Calculations on an O atom (neighbours Ga at 1.89 Å (which has 4 O), Zn at 2.03 Å (4 O), In at 2.23 Å (5 O), In at 2.39 Å (6 O)) in amorphous In-Ga-Zn oxide (In:Ga:Zn = 3:1:1) (defect-free, quenched sample 5, 1 eV broadening, energy scale calibrated to ZnO's measured peak) with r²SCAN with a full core hole (remark: such values missed their lab check; a learned potential made the glass) yield an onset of the O K-edge absorption (where the cross-section reaches 0.25 Mb) of 531.71 eV, a centroid of the O K-edge absorption (over 528 to 548 eV) of 538.40 eV, a peak energy of the O K-edge absorption (1st of 3 peaks) of 533.0 eV, a peak energy of the O K-edge absorption (2nd of 3 peaks) of 534.1 eV and a peak energy of the O K-edge absorption (3rd of 3 peaks) of 537.9 eV.
Calculations on interstitial Co in α-Al2O3 (space group R-3c) (charge +1, spin 1, about S6 symmetry, nucleus: Al with 6 O at 1.84 to 1.97 Å, 3.68 Å from the atom with the most spin, mean of 6 alike) with PBEsol on HSE06 geometries (remark: the sign means little, as η is near 1) yield a quadrupole coupling eQVzz/h of ²⁷Al of -2.13 MHz.
With RPBE on r²SCAN geometries, we obtain for La diffusion via vacancies in IrAl (space group #221) (on Al's site, paired with a vacancy of Al) (remark: not checked against measurements) a solute-vacancy binding energy (positive if they attract) of 0.23 eV.
Calculations on an O atom (neighbours Ga at 1.99 Å (which has 4 O), In at 2.16 Å (5 O), In at 2.20 Å (5 O), In at 2.28 Å (4 O); 3.99 Å from the defect) at an O vacancy (charge 0; the missing O was bonded to 3 In; nearest metals In at 1.7 Å, In at 2.0 Å, In at 2.2 Å, In at 3.2 Å and In at 3.3 Å) in amorphous oxide of In and Ga in the atomic ratio 2:1 with DFT-r2SCAN (remark: not checked against measurements; a learned potential made the glass; with the core hole its sign may differ) yield an initial-state O 1s binding-energy shift (relative to its element's mean in the defect-free film) of 0.70 eV and an initial-state O 1s binding-energy shift (relative to the same atom without the defect) of 0.57 eV.
With DD-PBE0 on HSE06 geometries, we obtain for a missing Al atom neighboring a Zr atom occupying an Al lattice site in AlN (charge 0, spin 1, about Cs symmetry, nucleus: Zr with 5 N at 1.95 to 2.57 Å, part of the defect, 4.27 Å from the atom with the most spin) (remark: the isotropic part is numerically unsure by about 3 MHz; the isotropic part lacks core polarization) an isotropic ⁹¹Zr hyperfine coupling a of 0.70 MHz.
With DFT-r2SCAN, we obtain for Ru (space group P63/mmc) (in shear on (0001) along [2-1-10], other stresses relaxed) (remark: past the first instability in r2SCAN) a strain normal to the plane (at 21% shear strain) of 2.7 %.
With PW6B95-D3(BJ)//ωB97X-D3(BJ), we obtain for the gas-phase oxidative-addition pathway from RhCl(PF3) + HBr to RhHBrCl(PF3) (remark: the same calculation in ωB97M-V missed its lab check on activation energies) an activation enthalpy at 298 K (from separated reactants, triplet path) of -6.8 kJ/mol.
Calculations on an O atom (neighbours In at 2.14 Å (which has 6 O), In at 2.16 Å (6 O), In at 2.16 Å (6 O), In at 2.20 Å (6 O)) in amorphous In2O3 (defect-free, quenched sample 5, 1 eV broadening, energy scale calibrated to ZnO's measured peak) with r²SCAN with a full core hole (remark: such values missed their lab check; a learned potential made the glass) yield an onset of the O K-edge absorption (where the cross-section reaches 0.25 Mb) of 532.16 eV, a centroid of the O K-edge absorption (over 528 to 548 eV) of 538.10 eV, a peak energy of the O K-edge absorption (1st of 2 peaks) of 534.0 eV and a peak energy of the O K-edge absorption (2nd of 2 peaks) of 539.5 eV.
Calculations on atomic H adsorbed on Rh(211) precovered with 1.7 (EtCp) per nm² (1.78 nm² cell) with rev-vdW-DF2 yield a net Bader charge on the adsorbate of -0.16 e, a work function change on adsorption of -0.01 eV and a highest harmonic wavenumber of the adsorbate of 1293 cm-1.
With HSE06 ΔSCF on r²SCAN geometries, we obtain for an O atom (neighbours Ga at 1.84 Å (which has 4 O), Ga at 1.89 Å (4 O), Ga at 2.15 Å (3 O); 3.27 Å from the defect) at an O vacancy holding one H (charge -1; as H on metal; the missing O was bonded to 1 In and 2 Ga; nearest metals In at 1.7 Å, Ga at 1.9 Å, Ga at 1.9 Å, Ga at 3.2 Å and Ga at 3.6 Å) in a-In–Ga–Zn–O with cation ratio In:Ga:Zn = 1:4:1 (remark: not checked against measurements; a learned potential made the glass; metals trap two of the electrons, and in HSE06 such forms are almost never as stable as charge +1; without the cell's charged background, about 0.2 eV higher per unit of positive charge) a core-level O 1s binding-energy shift (relative to its element's mean in the defect-free film) of 0.01 eV.
With DFT-HSE06, we obtain for interstitial H near the HfO2/GaAs(001) interface, the GaAs being Ga-terminated (5.4 Å into the GaAs from interface 2, the lower cation-terminated (001) face of GaAs against HfO2, bonded to 1 As + 1 Ga at charge +1, bonded to 1 Ga at charge -1) (remark: one site in one model) a net spin moment (charge state +1) of 0.00 μB, a length of the H atom's shortest bond, to As (charge state +1) of 1.530 Å and an intrinsic atomic orbital (IAO) charge of the H atom (charge state +1) of -0.05 e.
With r²SCAN+rVV10, we obtain for the reaction Si3H8(g) → Si3H7* + H* (dissociative adsorption) at two bonded surface atoms (bare Ge and bare Ge) on otherwise H-covered Ge(110) (1.36 nm² cell) a Si-Ge distance at the transition state (a bond that the reaction forms) of 2.88 Å, a H-Ge distance at the transition state (a bond that the reaction forms) of 1.70 Å, a Si-H distance at the transition state (a bond that the reaction breaks) of 1.73 Å and a lower bound on the transition state's imaginary frequency of 252 cm-1.
Calculations on a vacuum-separated HfO2 (101) slab containing 6 cation planes and constructed from the tetragonal structure (space group P42/nmc) (indexed on a 3.6 × 3.6 × 5.2 Å cell, with 2 H2O taken up on each face, doped with 1 Si for Hf per 45 Å² cell, dopants in the outermost cation layer at the face with the lower vacuum level before doping) with r²SCAN+rVV10 (remark: not checked against measurements; includes the doped film's leaving its phase; sensitive to the arrangement of H) yield a change on doping in the vacuum-level step (face with the higher vacuum level before doping minus face with the lower vacuum level before doping) of 1.65 eV.
With DD-PBE0 on HSE06 geometries, we obtain for a Zn atom occupying a Ga lattice site neighboring a Cd atom occupying a Ga lattice site in GaN (charge -1, spin 1/2, about C1 symmetry, nucleus: Ga with 4 N at 1.91 to 1.95 Å, 1.91 Å from the atom with the most spin) (remark: the isotropic part lacks core polarization) an isotropic ⁶⁹Ga hyperfine coupling a of -80.5 MHz and an axial ⁶⁹Ga hyperfine coupling b (A∥ = a + 2b) of -1.46 MHz.
Calculations on the band of the O-H stretch of weakly hydrogen-bonded OH bonded to Ga and In (one mode per cell) at the reacting site after the step O-H* + SiH3(NiPr2) → O-SiH3* + HNiPr2 on a-InGaZnO4 terminated by OH at an areal density of 6.9 nm⁻² (1.2 nm² cell) with r²SCAN+rVV10 (remark: such values missed their lab check in r2SCAN+rVV10; one small patch, and a learned potential made the glass; the product may have lower forms; rough for a hydrogen-bonded group) yield an anharmonic wavenumber (Morse estimate) of 3468 cm-1.
Calculations on dissolved Sb in Pd2Si (space group P-62m) (rich limits set by the pure elements or spontaneous vacancies, ignoring other compounds) with PBEsol on r²SCAN geometries (remark: the same calculation in r2SCAN missed its lab check; this route is in doubt) yield an equilibrium activation energy of diffusion by Pd vacancies, from its most stable site (Pd-rich) of 6.00 eV and an equilibrium activation energy of diffusion by Pd vacancies, from its most stable site (Si-rich) of 1.49 eV.
Calculations on one H2O molecule on free-standing monolayer h-BN with a 13-atom hole (the three rings about one B) whose 9 rim atoms each carry one H with rev-vdW-DF2 on r²SCAN+rVV10 geometries (remark: r2SCAN+rVV10 missed its lab check on the few such cases measured; partly strain, at r2SCAN+rVV10's lattice constant; only a gas that has settled in a well meets a barrier) yield an energy relative to the free gas (at the transition state for passing through) of -0.265 eV.
With r²SCAN+rVV10, we obtain for the etch step *AsH2 + *AsH → *As + AsH3(g) (AsH3 forming from AsH2 and a neighbouring AsH; once the site has reacted with 3 HBr) on clean GaAs(110) (1.35 nm² cell) (remark: its k-points omit Γ, so the gap may be too wide; the initial surface may have a lower form) a highest occupied level of the slab (before the step, relative to vacuum) of -6.05 eV and a lowest unoccupied level of the slab (before the step, relative to vacuum) of -4.30 eV.
With LC-ωPBE-D3(BJ)/SMD//B3LYP-D4, we obtain for the cleavage of the In–N bond by aqueous HF2⁻ in the In(OH)F(H2O)-NHIn(OH)2(H2O) cluster model of InN (3 further explicit waters, etchant at 1 mol/L, a path on which the metal first binds the new group) (remark: this method missed its lab check; includes the metal's uptake of water; the metal may hold too few waters; forms with a further bridge, which can be much lower, were left out) a Gibbs energy of the product complex relative to the separated reactants (25 °C) of -56.7 kJ/mol.
With r²SCAN ΔSCF on r²SCAN+rVV10 geometries, we obtain for a C atom (in C2H3O2; bonded to 3 H and C) of the adsorbed product of the step OH* + AcOH → OAc* + H2O on hydroxylated wurtzite ZnO(0001) surface with 5.6 OH per nm² in bridge sites (coverage 0.92 per nm²) (remark: not checked against measurements; the slab has an unscreened polarization field; the product may have lower forms) a core-level C 1s binding-energy shift (relative to C bonded to 3 H and C in gaseous AcOH) of -2.78 eV, an initial-state part of the C 1s shift (relative to C bonded to 3 H and C in gaseous AcOH) of -1.50 eV and a final-state (screening) part of the C 1s shift (relative to C bonded to 3 H and C in gaseous AcOH) of -1.28 eV.
Calculations on the reaction RuCp2* + H* → Ru(Cp)* + CpH* on Al/Ru-terminated RuAl(110) with rev-vdW-DF2 (remark: this method puts whole depositions too far uphill) yield a reaction energy (each species adsorbed separately) of -1.62 eV.
With PBE0-D3(BJ) on r²SCAN+rVV10 geometries, we obtain for one Cl2 molecule in TiSi2O6 with an amorphous structure (at one cell's bottleneck, in a ring of 1 Ti, 5 Si and 6 O atoms, centred 1.86 Å from the nearest atom of the undisturbed glass, closest contact Cl to O 2.69 Å) (remark: not checked against measurements; a learned potential made the glass; for the intact gas, which may also react with the glass) a barrier to permeation (highest point of the easiest path through the glass, relative to the free gas) of 2.01 eV and a barrier to diffusion (highest point of the easiest path through the glass, relative to the lowest site) of 2.38 eV.
With RPBE on rescaled r²SCAN geometries, we obtain for F bound to the C vacancy in Ti2AlC (space group #194) (remark: not checked against measurements) a log10 of the vacancies per host atom needed to trap half of the F (100 °C) of -15.7, a log10 of the vacancies per host atom needed to trap half of the F (400 °C) of -8.7 and a log10 of the vacancies per host atom needed to trap half of the F (800 °C) of -5.5.
With r²SCAN ΔSCF on r²SCAN+rVV10 geometries, we obtain for an O atom (bonded to O, and to Pt of the surface) of intact adsorbed O2 on bare Pt(111) (coverage 0.94 per nm²) a core-level O 1s binding energy (from the Fermi level, calibrated to one measured line) of 530.54 eV.
With DD-RSH-CAM, we obtain for Ir on Sc's site in cubic Sc2O3 (space group Ia-3) (on the 8a site with 6 O neighbours at a mean 2.12 Å) (remark: spin-orbit coupling matters here, and is left out; less sure for a partly filled d or f shell; the host's gap may be too wide) a transition level above valence band (0/-1) of 5.61 eV, a transition level below conduction band (0/-1) of 1.66 eV, a transition level above valence band (-1/-3) of 5.87 eV, a transition level below conduction band (-1/-3) of 1.40 eV, a transition level above valence band (-3/-4) of 6.05 eV and a transition level below conduction band (-3/-4) of 1.23 eV.
With DFT-HSE06, we obtain for an O atom (bonded to 2 Si at 1.62 Å with an angle of 139°; 5.5 Å into the amorphous SiO2 from the interface) in a stack of SiO2 on 3C-SiC(001) (remark: one small model of the interface) an intrinsic-atomic-orbital (IAO) charge of O (ground state) of -0.94 e.
Calculations on the reaction O-H* + Sn(hmds)2 → O-Sn(hmds)* + SiMe3(NHSiMe3) (first ligand exchange; hmds = bis(trimethylsilyl)amido) on hydroxylated rutile SnO2(110), with 4.7 terminal OH and 4.7 bridging OH per nm² (1.29 nm² cell) with rev-vdW-DF2//r²SCAN+rVV10 (remark: not checked against measurements; sensitive to the slab's thickness) yield an adsorption energy before reaction (negative if bound) of -1.13 eV and a reaction energy (from the separated reactants to the separated products, at the best site found) of -1.47 eV.
Calculations on a Ti atom occupying a Hf lattice site in polar orthorhombic HfO2 (space group #29) (charge +2, spin 1, about C1 symmetry, nucleus: Ti with 7 O at 1.91 to 2.25 Å, part of the defect, 2.25 Å from the atom with the most spin) with DFT-HSE06 (remark: not checked against measurements; a lower, rearranged state exists; the electron may be partly the host's own) yield a quadrupole coupling eQVzz/h of ⁴⁷Ti of 32.7 MHz and a field-gradient asymmetry η of 0.12.
With r²SCAN-D4/SMD//B3LYP-D4, we obtain for the wet-etch reaction in which aqueous OH⁻ breaks the Si-Si bond of silicon modeled as a SiF3-SiH2F cluster (3 further explicit waters, etchant at 1 mol/L, associative path) (remark: this method missed its lab check) a Gibbs energy barrier at 25 °C (largest rise from the reactants or any minimum reached first) of 76.9 kJ/mol and a log10 of the Eyring rate per bond in s⁻¹ (25 °C, 1 mol/L of etchant) of -0.7.
Calculations on the etch step (*Si)(*SiH)2SiH + H(g) → Si-H-Si, with the radical bridging the two atoms whose bond has parted (H• breaking the Si-Si chain bond) on H-terminated Si(110) (one H per surface Si atom) (1.25 nm² cell) with r²SCAN+rVV10 (remark: its k-points omit Γ, so the gap may be too wide) yield a highest occupied level of the slab (before the step, relative to vacuum) of -5.31 eV, a lowest unoccupied level of the slab (before the step, relative to vacuum) of -3.23 eV, a highest occupied level of the slab (after the step, with any gaseous product gone, relative to vacuum) of -3.96 eV and a lowest unoccupied level of the slab (after the step, with any gaseous product gone, relative to vacuum) of -3.35 eV.
Calculations on the entrance-channel complex of the gas-phase BBr2CH3 + Al(CH3)3 → BBr(CH3)2 + Al(CH3)2Br exchange reaction (singlet) with ωB97M-V//ωB97X-D3(BJ) (remark: not checked against measurements) yield an enthalpy at 298 K relative to the separated reactants of -34.9 kJ/mol.
Calculations on InGaZnO4:Zr (R3m) at a doping concentration of 4.9×10²⁰ cm⁻³ (4% of In replaced) (crystal with Ga and Zn in separate layers, periodic array of neutral dopants, at the undoped r2SCAN lattice, no spin-orbit coupling) with LAK on r²SCAN geometries (remark: the same calculation in HSE06 missed its lab check) yield a rise of the absorption edge (undoped host with as many electrons in rigid bands) of 0.766 eV, an optical effective mass (undoped host with as many electrons in rigid bands) of 0.359 m_e and a unscreened plasma energy (undoped host with as many electrons in rigid bands) of 1.37 eV.